Calculated properties

CuNiPtHf [F4̄3m]; DFT (LDA) (remark: doubtful: it includes the strain energy of another functional's geometry); E_f: -0.53 eV per atom
CrMn2Ru [Fm-3m]; RPA@PBEsol (remark: doubtful: it includes the strain energy of another functional's geometry); E_f: 0.01 eV per atom
Cs2CoCl5F [I4mm]; DFT-r2SCAN (remark: doubtful: the run may have ended in a false, metastable or unconverged electronic or spin state); near-Fermi-level density of states (DOS, window half-width ≈ 0.4 eV): 0.576 states/eV per atom; spin polarisation near the Fermi level: -64.46 %
PdNi₂Ir₃Sc₆ [Cmmm]; DFT-PBEsol; polycrystalline longitudinal elastic wave velocity vl: 4.929 km s⁻¹; transverse wave speed cT in a polycrystalline solid: 2.479 km s⁻¹; elastic-constant Debye temperature TD: 327.6 K
GaSc₃O [Pm3̄m]; DFT (LDA); E_f: -1.78 eV per atom
h-magnesia, under an applied pressure of 4 GPa; DFT-r2SCAN; lowest optical phonon frequency at Γ (imaginary shown as negative): 294.5 cm^-1; lattice thermal conductivity (κxx + κyy + κzz)/3 at 300 K: 95.87 W/mK; phonon thermal conductivity perpendicular to the c-axis at 300 K: 68.83 W/mK; c-axis κ_lat at 300 K: 149.9 W/mK; mean phonon thermal conductivity κph at 300 K, excluding phonon-isotope scattering: 104.9 W/mK [expt.: MgO (Fm-3m) at ambient pressure: thermal conductivity = 34.3 W/(m K) (298 K), thermal conductivity = 40 W/(m K) (ceramic, 293 K, dense)]
Al2PSb [Pmc21], at 4 GPa; DFT-HSE06; calculated minimum direct energy gap: 1.438 eV
Lu4Al3N7 [R3m]; HISS; V/N: 11.1 Å3/atom
ZnNaSeH [R3̄m], +0.75% (112̄0) biaxial strain; rev-vdW-DF2; V/N: 19.0 Å3/atom
AlGaScN₃ [P3m1]; PET-OMat-S (machine-learned potential); lowest optical phonon frequency at Γ (imaginary shown as negative): 125.0 cm^-1; lattice thermal conductivity (κxx + κyy + κzz)/3 at 300 K: 7.371 W/mK; phonon thermal conductivity perpendicular to the c-axis at 300 K: 7.862 W/mK; c-axis κ_lat at 300 K: 6.391 W/mK; mean phonon thermal conductivity κph at 300 K, excluding phonon-isotope scattering: 7.394 W/mK
In₅CuCa [P4/mmm]; DFT-r2SCAN; calculated band gap: 0.00 eV
CoNi5Al2 [I4/mmm]; DFT-r2SCAN; calculated band gap: 0.00 eV
Na2TlPSe4 [I-42m]; DFT-HSE06; calculated minimum direct energy gap: 2.819 eV
AlNaSbH [P6₃mc]; DD-PBE0; calculated minimum direct energy gap: 2.891 eV
SiSeSF₅ [Cm]; r2SCAN+D3(BJ) (remark: doubtful: the cell and its end members may not have kept one structure); mixing energy relative to SiSe₂F₅ and SiS₂F₅ in the C2/m structure: -7.376 meV atom⁻¹
Nb2Mo2CN2 [Imm2]; DFT-PBEsol; V/N: 11.3 Å3/atom
2H-silver aluminum oxide, (0001) biaxial strain, ε∥ = +2%, ε⊥ = 0; PET-OMAD-S (machine-learned potential); energy relative to the unstrained structure: 9.844 meV atom⁻¹; average in-plane stress (tensile positive): 6.843 GPa
ordered Hf₀.₂₅Zr₀.₇₅VGe [I4mm]; PET-OMat-S (machine-learned potential); K0: 147 GPa
ordered In₀.₇₅Ga₀.₂₅P₀.₂₅Sb₀.₇₅ [R3m], under an applied pressure of 1 GPa; DFT-HSE06; V/N: 30.5 Å3/atom
cadmium aluminate [P4̄2m]; DFT-PBEsol (remark: doubtful: two programs disagree under PBEsol); extraordinary minus ordinary refractive index: 0.046
TiRu₂Ta [Fm3̄m]; DFT (LDA); near-Fermi-level density of states (DOS, window half-width ≈ 0.2 eV): 0.946 states/eV per atom; average Fermi velocity: 3.403 10⁵ m/s
Ga₂AlNAs₂ [Imm2]; DFT-r2SCAN; D_calc: 5.067 g/cm3; mean NN distance: 2.216 Å; a-axis length: 3.703 Å; b-axis lattice constant: 3.777 Å; unit-cell parameter c: 15.48 Å; average Al-site bond length (2 nearest neighbors): 2.018 Å
PtSi₂ [Fm3̄m]; DFT-r2SCAN; near-Fermi-level density of states (DOS, window half-width ≈ 0.2 eV): 0.256 states/eV per atom; average Fermi velocity: 7.129 10⁵ m/s
ZnRh₃ [Pmmm]; vdW-DF-cx; near-Fermi-level density of states (DOS, window half-width ≈ 0.2 eV): 1.113 states/eV per atom; average Fermi velocity: 2.848 10⁵ m/s